Calculated properties

At the vdW-DF-cx level, the zirconium monogermanide(010) surface (space group Cmcm, orthorhombic) (t_film = 20.1 Å) shows a work function Φ of 3.2 eV.
According to SG4, the Mg₄CuGa(001) surface (space group C2/c, monoclinic) (t_film = 7.2 Å) has a work function Φ of 3.6 eV.
According to rev-vdW-DF2, the (11-20) surface of Hf2CSb (space group P63/mmc) (5.1 Å film) has a work function Φ of 4.1 eV.
According to HSE12, the Ni₃Ga₂Al(110) surface (space group P4/mmm, tetragonal) (t_film = 6.1 Å) has a work function Φ of 4.8 eV.
According to HSEsol, a (0001) film of Pt3Au2 (about 12 Å thick ({111} on the underlying cubic axes), with Pd for the outermost Pt) (remark: doubtful) has a work function Φ of 5.4 eV.
At the DFT (r2SCAN) level, the (10-10) surface of Ru2CoAl3 (space group P-3m1) (10.8 Å film) shows a work function Φ of 4.5 eV.
According to HSE12, the Al₈Si(101) surface (space group I4/mmm, tetragonal) (t_film = 10.8 Å) has a work function Φ of 4.3 eV.
According to DFT (r2SCAN), a thin (112̄0)-oriented layer of Ba₂AuCu (with a thickness of about 9 Å) has a work function Φ of 2.5 eV.
At the DFT (PBEsol) level, the IrCo₄(110) surface (space group I4/m, tetragonal) (t_film = 7.9 Å) shows a work function Φ of 4.3 eV.
According to HISS, the In₅N₂P₂Sb(100) surface (space group I4̄m2, tetragonal) (t_film = 7.8 Å) has a work function Φ of 4.1 eV.
At the DFT (LDA) level, a two-dimensional structure of CrSeI (space group Pmmn, orthorhombic) (3L) shows a work function Φ of 5.5 eV.
At the DFT (PBEsol) level, a thin (110)-oriented layer of CaLaPdAu (about 10 Å thick, with copper in place of the outermost gold) shows a work function Φ of 2.7 eV.